Simulation summary

PBEsol on HSE06 geometries run on IGZO (space group P2/m), zinc antisite on the gallium site (Zn_Ga), Ga and Zn ordered in rows, charge 0, spin 1/2, about Cs symmetry, nucleus: In with 6 O at 2.15 to 2.25 Å, 3.15 Å from the atom with the most spin finished: quadrupole coupling eQVzz/h of ¹¹⁵In = 186 MHz, net spin on the atom (in its Voronoi cell) = -0.001 electrons